Compound & Symmetry & Method & Result \\
\hline
samarium niobate & C2/c & r2SCAN meta-GGA & strongest infrared line 593 cm-1; strongest infrared line's intensity 1609 km/mol; total infrared intensity 6514 km/mol; highest polar longitudinal frequency 839 cm-1 \\
cubic GaV4S8 & - & r2SCAN meta-GGA & rms displacement along one axis at 298 K (Ga) 0.076 Å; rms displacement along one axis at 298 K (V) 0.079 Å; rms displacement along one axis at 298 K (S) 0.080 Å \\
Gd1 O3 V1 & Pnma & r²SCAN+U & mean linear thermal expansion (1000 K) 8.8 ppm/K; mean linear thermal expansion (1300 K) 8.9 ppm/K \\
Cu2 Mo1 O7 Se1 & P21/c & r²SCAN+rVV10 and HSE06 & strongest infrared line 630 cm-1; strongest infrared line's intensity 1814 km/mol; total infrared intensity 7286 km/mol; highest polar longitudinal frequency 961 cm-1 \\